First-principles data

| Compound | Space group | Functional | First moment of the normalized chromium partial phonon density of states [cm-1] | First moment of the normalized tellurium partial phonon density of states [cm-1] | First moment of the normalized oxygen partial phonon density of states [cm-1] |
|---|---|---|---|---|---|
| Cr2TeO6 | P42/mnm | r2SCAN+U | 323 | 261 | 498 |